Computed values

Within rev-vdW-DF2, the SiH3–MoSi2(110) adsorption system (tetragonal substrate, molybdenum/silicon surface termination) is found to have a shortest adsorbate-surface Si-Si bond length of 2.33 Å, a nearest surface Mo distance from adsorbate Si of 2.62 Å, a nearest surface Mo distance from adsorbate H of 1.85 Å and a maximum Si–H bond distance in the adsorbate of 1.69 Å.

SiH3 adsorbed on Si/Ti-terminated C54-TiSi2(131) (axes a < b < c) was studied in rev-vdW-DF2, where its shortest adsorbate-surface Si-Si bond length equals 2.49 Å, its nearest surface Ti distance from adsorbate Si equals 2.75 Å, its nearest surface Ti distance from adsorbate H equals 1.91 Å and its maximum Si–H bond distance in the adsorbate equals 1.68 Å.

Within rev-vdW-DF2, adsorbed SiI3 on the Si-terminated (011) facet of PtSi (axes chosen so that b < a < c) (remark: a pose with a barely broken bond is lower; some starts fell apart, so it may be short-lived) is found to have a shortest adsorbate-surface Si-Si bond length of 2.36 Å and a maximum I–Si bond distance in the adsorbate of 2.49 Å.

a SiHF surface species on NiSi(010) with Ni and Si in the outermost layer (axis lengths b < a < c) was studied in rev-vdW-DF2, where its shortest adsorbate-surface Si-Si bond length equals 2.29 Å, its nearest surface Ni distance from adsorbate Si equals 2.52 Å, its nearest surface Ni distance from adsorbate H equals 1.69 Å, its intra-adsorbate F–Si bond length equals 1.61 Å and its intra-adsorbate Si–H bond length equals 1.60 Å.

ring-closed C(CH2CH3)(SiCl)CHCHCHCH adsorbed on the silicon-terminated (111) face of NiSi2 was studied in rev-vdW-DF2, where its shortest adsorbate-surface Si-Si bond length equals 2.39 Å, its nearest surface Ni distance from adsorbate Si equals 2.41 Å, its nearest surface Si distance from adsorbate C equals 1.96 Å, its maximum C–C bond distance in the adsorbate equals 1.59 Å, its intra-adsorbate C–Si bond length equals 1.95 Å and its intra-adsorbate Si–Cl bond length equals 2.12 Å.

SiBr2(ads) on Si-terminated WSi2(112), tetragonal phase was studied in rev-vdW-DF2, where its shortest adsorbate-surface Si-Si bond length equals 2.27 Å, its nearest surface W distance from adsorbate Si equals 2.54 Å and its maximum Br–Si bond distance in the adsorbate equals 2.27 Å.

Within rev-vdW-DF2, SiHI adspecies on the Si termination of Mo3Si(110) is found to have a shortest adsorbate-surface Si-Si bond length of 2.37 Å, a nearest surface Mo distance from adsorbate Si of 2.46 Å, a nearest surface Mo distance from adsorbate I of 2.98 Å, an intra-adsorbate Si–H bond length of 1.50 Å and an intra-adsorbate Si–I bond length of 2.65 Å.

SiHCl2 adspecies on the Si termination of TaSi2(10-12) was studied in rev-vdW-DF2 (remark: some starts fell apart, so it may be short-lived), where its shortest adsorbate-surface Si-Si bond length equals 2.31 Å, its nearest surface Ta distance from adsorbate Si equals 2.82 Å, its nearest surface Ta distance from adsorbate H equals 1.99 Å, its intra-adsorbate Cl–Si bond length equals 2.07 Å and its intra-adsorbate Si–H bond length equals 1.60 Å.

Within rev-vdW-DF2, SiI adspecies on the Si termination of NbSi2(10-12) (remark: a pose with a barely broken bond is lower; some starts fell apart, so it may be short-lived) is found to have a shortest adsorbate-surface Si-Si bond length of 2.40 Å, a nearest surface Nb distance from adsorbate Si of 2.67 Å and an intra-adsorbate Si–I bond length of 2.48 Å.

Within rev-vdW-DF2, SiI2CH3 adsorbed on Si-terminated ZrSi2(021) (axes c < a < b) is found to have a shortest adsorbate-surface Si-Si bond length of 2.30 Å, a nearest surface Zr distance from adsorbate I of 3.38 Å, an intra-adsorbate C–H bond length of 1.10 Å, an intra-adsorbate C–Si bond length of 1.87 Å and a maximum Si–I bond distance in the adsorbate of 2.56 Å.

atomic Si adsorbed on Si-terminated TiSi(210) (axes b < c < a) was studied in rev-vdW-DF2, where its shortest adsorbate-surface Si-Si bond length equals 2.29 Å and its nearest surface Ti distance from adsorbate Si equals 2.81 Å.

atomic Si adsorbed on Co/Si-terminated CoSi(100) precovered with 16.2 Si per nm² (supercell area of 1.17 nm²) was studied in rev-vdW-DF2 (remark: the surface itself rearranges; the layer rearranges into a lower form than its reference; the layer is metastable), where its shortest adsorbate-surface Si-Si bond length equals 2.41 Å.